Computed values

Calculations on the model's 2 Zr atoms bonded to seven O and one N in the monoclinic ZrO2(010) in a stack of metal-insulator-metal stack of monoclinic (010) ZrO2 with (001) TiN electrodes with PBEsol on r2SCAN geometries (remark: atoms' shifts narrowly missed their lab check; one small model of the interface; the stack has a lower, rebuilt form; the stack's own moments are left out; the shift's zero is unsure by a few tenths of an eV) yield a mean initial-state Zr 3d binding-energy shift (relative to the mean line 3 to 5.5 Å from the metal in the monoclinic ZrO2(010)) of 0.01 eV, a lowest initial-state Zr 3d binding-energy shift (relative to the mean line 3 to 5.5 Å from the metal in the monoclinic ZrO2(010)) of -0.05 eV and a highest initial-state Zr 3d binding-energy shift (relative to the mean line 3 to 5.5 Å from the metal in the monoclinic ZrO2(010)) of 0.07 eV.
Calculations on the model's 20 Zr atoms bonded to seven O in the amorphous ZrO2 in a stack of amorphous ZrO2 on amorphous Al2O3 with PBEsol on HSE06 geometries (remark: atoms' shifts narrowly missed their lab check; one small model of the interface) yield a mean initial-state Zr 3d binding-energy shift (relative to the mean line inside the amorphous ZrO2) of 0.12 eV, a lowest initial-state Zr 3d binding-energy shift (relative to the mean line inside the amorphous ZrO2) of -0.17 eV and a highest initial-state Zr 3d binding-energy shift (relative to the mean line inside the amorphous ZrO2) of 0.79 eV.